Computed values

crystal & space group & theory & nearest-neighbour C–H distance [Å] & nearest-neighbour C–O distance [Å] & shortest C–C distance [Å] & nearest-neighbour C–Br distance [Å] \\
\hline
C₁₃H₁₁BrO₂ & P2₁, monoclinic & r²SCAN+rVV10 & 1.08 & 1.23 & 1.35 & 1.90 \\